Simulation summary

1. clean W(110), Mo atom (bonded to 6 C) of intact adsorbed Mo(CO)6, coverage 0.88 × 10¹⁴ cm⁻²: r2SCAN ΔSCF on r2SCAN+rVV10 geometries (remark: not checked against measurements; at best metastable, as a reacted form is lower; less sure for a transition metal in a compound) Mo 3d5/2 core-level shift vs. Mo bonded to 6 C in gaseous molybdenum hexacarbonyl (adsorbate-free surface work function added) -2.05 eV, initial-state part of the Mo 3d5/2 shift (relative to Mo bonded to 6 C in gaseous hexacarbonylmolybdenum, after adding the adsorbate-free surface's work function) 0.53 eV, final-state (screening) part of the Mo 3d5/2 shift (relative to Mo bonded to 6 C in gaseous hexacarbonylmolybdenum, after adding the adsorbate-free surface's work function) -2.58 eV
2. clean Mo(110), Mo atom (bonded to 6 F) of intact adsorbed MoF6, coverage 0.89 × 10¹⁴ cm⁻²: PBEsol ΔSCF on r2SCAN+rVV10 geometries (remark: not checked against measurements; at best metastable, as a reacted form is lower; about the mean of a spin-split line; less sure for a transition metal in a compound) ΔE_B(Mo 3d5/2) relative to Mo bound to 6 F in MoF₆(g), with the adsorbate-free work function φ added to the Fermi-referenced E_B -8.23 eV
3. bare, unpassivated (100) TiN, Mo atom (bonded to 6 F, and to N of the surface) of intact adsorbed MoF6, coverage 0.86 × 10¹⁴ cm⁻²: RPBE ΔSCF on r2SCAN+rVV10 geometries (remark: not checked against measurements; less sure for a transition metal in a compound) ΔE_B(Mo 3d5/2) relative to Mo bound to 6 F in MoF₆(g), with the adsorbate-free work function φ added to the Fermi-referenced E_B -10.25 eV
4. Si(110), with one H on each top Si atom, Mo atom (in Cl2HMoO2; bonded to 2 O, H and 2 Cl) of reacted MoO2Cl2 (turned into Cl2HMoO2 (with H from the slab, on Si)), coverage 0.80 per nm²: HSE06 ΔSCF on r2SCAN+rVV10 geometries (remark: not checked against measurements; other products may be lower; less sure, as electrons probably drifted into a level that the hole pulls down; less sure for a transition metal in a compound) chemical shift of the molybdenum 3d5/2 binding energy relative to Mo with 2 O and 2 Cl neighbours in MoO₂Cl₂ vapour -3.93 eV